Computed values

HSE06 gives the Sc-Hf-Zn compound Sc2HfZn6 (space group P6/mmm, #191) a computed band gap of 0.00 eV. GGA-PBEsol gives GaNbO4 (space group C2/m) a computed band gap of 3.60 eV. r²SCAN predicts that InCuSe2 (space group R-3m) (on the lattice of YCuSe2) (remark: doubtful: the gap is so narrow that the bands may be crossed or inverted) has a computed band gap of 0.14 eV. As measured, unstrained InCuSe2 (chalcopyrite, I-42d) has a band gap of 1.0 eV (direct). HSE06 gives the hafnium tantalum gallium carbide HfTaGaC (space group P-3m1, #164) (biaxially strained by -1% in the (11-20) plane) a computed band gap of 0.00 eV. HSE06 gives the Hf-Ti-Pt-Bi compound HfTi2Pt4Bi4 (space group I-42m, #121) (at the lattice parameters of HfTi2Pt4Sb4) a computed band gap of 0.99 eV. r²SCAN+D3(BJ)-ATM gives BiSbOSe2 (space group Cmc21) a computed band gap of 0.66 eV. revPBE0 predicts that HgTe (space group F-43m) has a computed band gap of 0.65 eV. Experimentally, HgTe (F-43m) has a band gap of 0.0 eV (zincblende, 298 K, zero-gap, direct). GGA-PBEsol gives ZnGa4P4S (space group R3m, #160) ((11-20)-plane biaxial strain: +1.5%, cell clamped out of plane) a computed band gap of 1.33 eV. LDA predicts that ordered RbLiCdSe1.5S0.5 (space group C2, #5) has a computed band gap of 1.41 eV. r²SCAN predicts that Ta3NbRh4In2 (space group Amm2) has a computed band gap of 0.00 eV. sX-LDA predicts that CdSiP2 (space group Pna2_1, #33) (at the lattice parameters of ZnSiP2) has a computed band gap of 2.09 eV. As measured, unstrained CdSiP2 (I-42d) has a band gap of 2.2 eV. r²SCAN+rVV10 gives Ta2GeC (space group R3m, #160) a computed band gap of 0.00 eV. HSE06 predicts that the Y-Zn-In compound Y2ZnIn (space group I4/mmm, #139) has a computed band gap of 0.00 eV. PBEsol+D3(BJ) predicts that the cadmium lead tin selenide CdPb3Sn2Se6 (space group Pm, #6) (3 GPa) has a computed band gap of 0.00 eV. GW (G0W0 from HSE06) predicts that wurtzite ZnSe (space group P6_3mc, #186) (biaxially strained by +2% in the (11-20) plane) has a computed band gap of 2.70 eV. As measured, unstrained ZnSe (wurtzite, P63mc) has a band gap of 2.8 eV (300 K, direct). B3LYP gives the scandium aluminum nitride ScAl5N6 (space group P31m, #157) (at the lattice parameters of GaAl5N6) a computed band gap of 5.87 eV. HISS gives ScTiNO2 (space group I2_12_12_1, #24) a computed band gap of 3.11 eV. AM05 gives Rb2NaRhI4Br2 (space group C2/m) (at 2 GPa) a computed band gap of 1.02 eV. HSE06 predicts that BeCuAgGeSe4 (space group I-4) has a computed band gap of 0.81 eV. MVS gives Lu4Ir2AgAuC2 (space group I4/mmm) (+2.25% shear strain between [100] and [001]) a computed band gap of 0.00 eV. r²SCAN predicts that Sb2ZrO5 (space group Cmc2_1, #36) has a computed band gap of 2.71 eV. WC gives the Nb-Ru-Mo compound Nb3Ru4Mo (space group P4/mmm, #123) a computed band gap of 0.00 eV. r²SCANh gives RbCdSbF6 (space group P312, #149) a computed band gap of 4.83 eV. v2-sregTM gives rhombohedral KNbO3 (space group R3m, #160) (biaxially strained by +1% in the (10-10) plane) a computed band gap of 2.32 eV.